Calculated properties

crystal & space group & method & maximum long-time d-shell magnetic moment in the paramagnetic phase [Bohr magnetons] & largest unscreened (instantaneous) d-shell local moment [Bohr magnetons] & quasiparticle mass enhancement \\
\hline
Bi1 Hf4 Ni4 Sb3 & Amm2 & PBEsol+DMFT & 0.053 & 1.035 & 1.069 \\